Q: What does PBEsol+DMFT give for GaRu in P4/mmm (with -1.5% equibiaxial strain applied parallel to (001))?
A: The long-time d-shell moment in the paramagnet (maximum over sites) is 0.157 μB and the largest instantaneous d-shell moment m<sub>inst</sub> is 1.460 μB.

Q: What does PBEsol+DMFT give for Co<sub>Zn</sub> in chalcopyrite ZnSiP<sub>2</sub> (substituted fraction x = 1/8)?
A: The long-time d-shell moment in the paramagnet (maximum over sites) is 2.616 μB and the largest instantaneous d-shell moment m<sub>inst</sub> is 2.719 μB.

Task: estimate the PBEsol+DMFT result for Re substituting for Mn in Mn2Fe4PdNi5 in P2/m (1 in 4).
Answer: long-time d-shell moment in the paramagnet (maximum over sites) 3.393 μB and largest instantaneous d-shell moment m<sub>inst</sub> 3.585 μB

Task: estimate the PBEsol+DMFT result for neutral V<sub>O</sub> (site 3 of 3) in KCrC<sub>4</sub>H<sub>4</sub>O<sub>10</sub> in C2/m (cell size N<sub>atoms</sub> = 40).
Answer: long-time d-shell moment in the paramagnet (maximum over sites) 2.991 μB and largest instantaneous d-shell moment m<sub>inst</sub> 3.135 μB

Q: What does PBEsol+DMFT give for Co<sub>6</sub>VGe in P4/mmm?
A: The long-time d-shell moment in the paramagnet (maximum over sites) is 0.872 μB and the largest instantaneous d-shell moment m<sub>inst</sub> is 1.878 μB.

Q: What does PBEsol+DMFT give for the (10-10) surface of Al<sub>2</sub>Ir<sub>3</sub>Mn in P-3m1 (film 14.7 angstroms in thickness)?
A: The long-time d-shell moment in the paramagnet (maximum over sites) is 3.654 μB and the largest instantaneous d-shell moment m<sub>inst</sub> is 3.807 μB.

Q: What does PBEsol+DMFT give for the (100) surface of Cu<sub>2</sub>NiRh in I-4m2 (film 3.6 angstroms in thickness)?
A: The long-time d-shell moment in the paramagnet (maximum over sites) is 0.427 μB, the largest instantaneous d-shell moment m<sub>inst</sub> is 1.179 μB and the QP mass enhancement is 1.763.

Q: What does PBEsol+DMFT give for the (110) surface of TaCrC<sub>2</sub> in P4/mmm (film 4.3 angstroms in thickness)?
A: The long-time d-shell moment in the paramagnet (maximum over sites) is 0.603 μB, the largest instantaneous d-shell moment m<sub>inst</sub> is 2.048 μB and the QP mass enhancement is 1.433.

Task: estimate the PBEsol+DMFT result for the (101) surface of NiNb<sub>4</sub>As in P4/mcc (film 3.9 angstroms in thickness).
Answer: long-time d-shell moment in the paramagnet (maximum over sites) 0.139 μB, largest instantaneous d-shell moment m<sub>inst</sub> 1.769 μB and QP mass enhancement 1.175

Q: What does PBEsol+DMFT give for TaMoO4 in I41md?
A: The long-time d-shell moment in the paramagnet (maximum over sites) is 0.325 μB, the largest instantaneous d-shell moment m<sub>inst</sub> is 1.642 μB and the QP mass enhancement is 1.293.

Task: estimate the PBEsol+DMFT result for the (010) surface of Co<sub>3</sub>Fe<sub>2</sub>Mn in Cmmm (film 4.0 angstroms in thickness).
Answer: long-time d-shell moment in the paramagnet (maximum over sites) 3.660 μB and largest instantaneous d-shell moment m<sub>inst</sub> 3.795 μB

Task: estimate the PBEsol+DMFT result for the (110) surface of Ni<sub>2</sub>Zr<sub>2</sub>GeSb in I-42d (film 4.2 angstroms in thickness).
Answer: long-time d-shell moment in the paramagnet (maximum over sites) 0.046 μB, largest instantaneous d-shell moment m<sub>inst</sub> 1.013 μB and QP mass enhancement 1.042

Q: What does PBEsol+DMFT give for MnCuSrTe<sub>3</sub> in P2<sub>1</sub>/m?
A: The long-time d-shell moment in the paramagnet (maximum over sites) is 4.138 μB and the largest instantaneous d-shell moment m<sub>inst</sub> is 4.217 μB.

Task: estimate the PBEsol+DMFT result for Ti8N4O in P-4m2.
Answer: long-time d-shell moment in the paramagnet (maximum over sites) 0.150 μB and largest instantaneous d-shell moment m<sub>inst</sub> 1.588 μB

Q: What does PBEsol+DMFT give for Sc<sub>Fe</sub> (next to 4 Fe and 4 Ge) in CoFe<sub>2</sub>Ge in F-43m (substituted fraction x = 1/16)?
A: The long-time d-shell moment in the paramagnet (maximum over sites) is 2.449 μB and the largest instantaneous d-shell moment m<sub>inst</sub> is 2.675 μB.

Q: What does PBEsol+DMFT give for Re<sub>2</sub>NiO<sub>8</sub> in P-3m1?
A: The long-time d-shell moment in the paramagnet (maximum over sites) is 1.811 μB and the largest instantaneous d-shell moment m<sub>inst</sub> is 1.876 μB.

Task: estimate the PBEsol+DMFT result for neutral V<sub>In</sub> (4-fold site) in MnIn<sub>4</sub>CuSe<sub>8</sub> in R3m (cell size N<sub>atoms</sub> = 28).
Answer: long-time d-shell moment in the paramagnet (maximum over sites) 3.536 μB and largest instantaneous d-shell moment m<sub>inst</sub> 3.719 μB

Q: What does PBEsol+DMFT give for the (10-10) surface of TaCrN in P31m (4.4 Å film)?
A: The long-time d-shell moment in the paramagnet (maximum over sites) is 3.202 μB and the largest instantaneous d-shell moment m<sub>inst</sub> is 3.495 μB.

Task: estimate the PBEsol+DMFT result for a thin (001)-oriented layer of Au<sub>2</sub>Ni (≈13 Å thick, Au → Cu substitution at the outermost Au sites).
Answer: long-time d-shell moment in the paramagnet (maximum over sites) 0.464 μB, largest instantaneous d-shell moment m<sub>inst</sub> 1.017 μB and QP mass enhancement 2.376

Task: estimate the PBEsol+DMFT result for Ni<sub>3</sub>Pt<sub>4</sub>Co<sub>2</sub> in C2/m.
Answer: long-time d-shell moment in the paramagnet (maximum over sites) 1.369 μB, largest instantaneous d-shell moment m<sub>inst</sub> 1.821 μB and QP mass enhancement 2.458

Task: estimate the PBEsol+DMFT result for the (110) surface of Ni<sub>3</sub>PtFe<sub>3</sub>Mn in P4mm (film 3.7 angstroms in thickness).
Answer: long-time d-shell moment in the paramagnet (maximum over sites) 4.010 μB and largest instantaneous d-shell moment m<sub>inst</sub> 4.082 μB

Task: estimate the PBEsol+DMFT result for Sn<sub>Ti</sub> (site 3 of 3) in Ti<sub>3</sub>Cr<sub>2</sub>CN<sub>4</sub> in R3m (substituted fraction x = 1/12).
Answer: long-time d-shell moment in the paramagnet (maximum over sites) 2.615 μB and largest instantaneous d-shell moment m<sub>inst</sub> 2.899 μB

Q: What does PBEsol+DMFT give for neutral C<sub>i</sub> in HfMnAs<sub>2</sub> in P-3m1 (cell size N<sub>atoms</sub> = 32)?
A: The long-time d-shell moment in the paramagnet (maximum over sites) is 3.763 μB and the largest instantaneous d-shell moment m<sub>inst</sub> is 3.888 μB.

Task: estimate the PBEsol+DMFT result for ThCr2Si2-type HoFe2Si2.
Answer: long-time d-shell moment in the paramagnet (maximum over sites) 0.373 μB, largest instantaneous d-shell moment m<sub>inst</sub> 1.710 μB and QP mass enhancement 1.426

Q: What does PBEsol+DMFT give for C<sub>N</sub> in CdCo<sub>3</sub>N in Pm-3m (substituted fraction x = 1/7)?
A: The long-time d-shell moment in the paramagnet (maximum over sites) is 0.781 μB and the largest instantaneous d-shell moment m<sub>inst</sub> is 1.550 μB.

Q: What does PBEsol+DMFT give for Pt<sub>Ni</sub> (site 3 of 4) in Ni<sub>7</sub>Pd in P4/mmm (7.14% Pt-doped)?
A: The long-time d-shell moment in the paramagnet (maximum over sites) is 0.411 μB and the largest instantaneous d-shell moment m<sub>inst</sub> is 1.055 μB.

Q: What does PBEsol+DMFT give for the (110) surface of ordered Ta<sub>0.375</sub>Nb<sub>0.625</sub> in P4/mmm (film 4.6 angstroms in thickness)?
A: The long-time d-shell moment in the paramagnet (maximum over sites) is 0.138 μB, the largest instantaneous d-shell moment m<sub>inst</sub> is 1.753 μB and the QP mass enhancement is 1.086.

Task: estimate the PBEsol+DMFT result for the (100) surface of CoNi4 in C2/m (3.5 Å film).
Answer: long-time d-shell moment in the paramagnet (maximum over sites) 1.637 μB, largest instantaneous d-shell moment m<sub>inst</sub> 1.883 μB and QP mass enhancement 4.390

Q: What does PBEsol+DMFT give for VMg<sub>2</sub>O<sub>4</sub> in Fd-3m?
A: The long-time d-shell moment in the paramagnet (maximum over sites) is 0.971 μB and the largest instantaneous d-shell moment m<sub>inst</sub> is 1.526 μB.

Task: estimate the PBEsol+DMFT result for a freestanding sheet of GaNi<sub>3</sub>Te<sub>2</sub> in P6<sub>3</sub>/mmc (2 monolayers).
Answer: long-time d-shell moment in the paramagnet (maximum over sites) 0.086 μB, largest instantaneous d-shell moment m<sub>inst</sub> 0.997 μB and QP mass enhancement 1.312

Q: What does PBEsol+DMFT give for Ir<sub>2</sub>TiScLa in I-4m2?
A: The long-time d-shell moment in the paramagnet (maximum over sites) is 0.172 μB, the largest instantaneous d-shell moment m<sub>inst</sub> is 1.576 μB and the QP mass enhancement is 1.069.

Q: What does PBEsol+DMFT give for Zn<sub>Fe</sub> in L21 Co<sub>2</sub>FeGe (substituted fraction x = 1/8)?
A: The long-time d-shell moment in the paramagnet (maximum over sites) is 2.580 μB and the largest instantaneous d-shell moment m<sub>inst</sub> is 2.767 μB.